With DFT (r2SCAN), we obtain for Ca2 H4 Pt1 in I4/mmm a min. optical phonon freq. at Γ (imag. as negative) of 119.7 cm-1.

With MACE-MPA-0 (machine-learned potential), we obtain for V2CuS4 in Imm2 (at 20 GPa) an average volume per atom of 14.0 Å^3/atom.

With DFT (PBEsol), we obtain for Cs2 K1 Nb2 O8 Y1 in P3m1 an elastic Debye temperature θD of 291.3 K.

With r2SCAN+SOC, we obtain for A15 V3As in Pm-3n an average volume per atom of 13.0 Å^3/atom.

Calculations on Au2 Ir1 Mg3 in P4/mmm with DFT (r2SCAN) yield an enthalpy of formation of -0.53 eV per atom.

With hybrid DFT (HSE06), we obtain for B19 MoRh in Pmma (+1.2% uniaxial strain along [010]) (remark: without LO-TO splitting) a maximum zone-center phonon frequency (no LO-TO splitting) of 225 cm-1.

Calculations on Li4 Ra1 Sb2 in R-3m (-1% biaxial strain in the (0001) plane) with hybrid DFT (HSE06) yield an average volume per atom of 25.0 Å^3/atom.

With PBEsol0+SOC, we obtain for Cd1 O2 Zn1 in P-4m2 (on the lattice of MgZnO2) a calculated direct gap Eg,dir of 2.162 eV.